- AsBrCd2 in P3m1: optB88-vdW B0 27 GPa
- Co-Cu compound Co3Cu in P-3m1: SCAN electronic density of states near the Fermi level (within about 0.2 eV) 0.556 states/eV per atom, near-EF spin polarization -53.22 %, maximum spin magnetic moment on a single atom 1.809 Bohr magnetons
- Al4AsP3 in Cm, -2.4% [010] uniaxial strain: GFN1-xTB (tight binding) volume per atom 21.2 Å³/atom
- barium zirconium tin oxide Ba3ZrSn2O9 in P4/mmm: MACE-MPA-0 (machine-learned potential) volume per atom 14.9 Å³/atom
- tungsten chromium silicide WCrSi4 in Cmmm, -0.8% equibiaxial strain in (001): LDA cell parameter a 4.393 angstrom, b-axis lattice constant 7.580 angstrom, cell length c 4.432 angstrom, density 7.835 g/cc, mean nearest-neighbour distance 2.503 angstrom, shortest center-to-vertex distance in the Si coordination polyhedron 2.465 angstrom
- 15R-SiC in R3m: PBEsol ΔEf -0.27 eV atom⁻¹; vs experiment: formation enthalpy -65.6 kJ/mol (15R, 298 K)
- BrSbZn2 in R-3m: PBE ΔEf -0.15 eV atom⁻¹
- trimagnesium dibismuthide in Pn-3m: SevenNet-0 (machine-learned potential) (remark: without LO-TO splitting) highest Γ-point phonon frequency 225 1/cm
- cubic perovskite rubidium trifluorozincate, shear strain of +1.5% between the [110] and [001] directions: BLYP theoretical energy gap 3.62 eV
- Pb2SnGe in P-4m2, -2% uniaxial strain along [110]: r2SCAN cell parameter a 4.604 angstrom, cell length c 6.621 angstrom, density 7.169 g/cc, mean nearest-neighbour distance 2.806 angstrom, shortest center-to-vertex distance in the Sn coordination polyhedron 2.898 angstrom, longest Sn–X distance (X = first-shell neighbor) 2.898 angstrom
- tungsten molybdenum vanadium sulfide WMo2VS8 in Pm: PBE+D3(BJ) ΔEf -0.83 eV atom⁻¹
- Fe-Pt-Ni compound Fe6PtNi in P4/mmm: PBE ΔEf -0.02 eV atom⁻¹
- titanium tungsten carbide Ti4WC5 in R-3m, under biaxial strain of +1.6% in the (0001) plane, other dimensions fixed: GFN1-xTB (tight binding) E_strain 9.303 meV per atom, average in-plane stress (tensile positive) 9.331 GPa
- lithium niobium sulfide LiNbS3 in R-3, -1.5% [1-100] uniaxial strain: PBEsol theoretical energy gap 0.77 eV
- CaNiOS in Pmmm: revPBE magnetic moment per atom 0.24 Bohr magnetons per atom
- silver copper oxide AgCuO2 in C2/m, -1% equibiaxial strain in (001): PBE (remark: doubtful) average in-plane stress (tensile positive) -1.240 GPa